Simulation summary

r2SCAN+rVV10 predicts that the orthorhombic hafnium monosilicide (001)/hexagonal SrTa4O11(11-22) interface has a shortest nearest-neighbour distance across the interface of 1.99 Å and an interface dipole of -0.18 eV.
r2SCAN+rVV10 predicts that the hexagonal palladium monotelluride (0001)/triclinic CaGe2O5(10-1) interface (remark: this method failed a lab check: work of separation) has an ideal work of separation (W_sep) of 0.56 J/m^2.